Calculated properties

## Ge, gallium–sulfur defect pair (Ga_Ge–S_Ge), at the measured lattice, charge +1, atom: Ge with 3 Ge at 2.45 to 2.47 Å and 1 S at 2.49 Å, 2.5 Å from the defect
HSE06 ΔSCF on r2SCAN geometries results
remark: such values missed their lab check; one k-point can split like atoms by about 0.3 eV
core-level Ge 2p binding-energy shift (relative to the perfect crystal): 0.94 eV